Within PET-OMAD-S (machine-learned potential), a neutral rhodium vacancy (VRh) (11-fold site) in HfP3Rh6Si (P-6) (33-atom cell, chemical potentials of the pure elements) (remark: doubtful) is found to have a formation energy of 1.55 eV.
A lutetium dopant on a scandium site (LuSc) (5-fold site) in Sc5Te3 (P-31m) (1/30 substitution) was studied in optB88-vdW (remark: doubtful: it includes the strain energy of another functional's geometry), where its substitution energy equals 0.16 eV.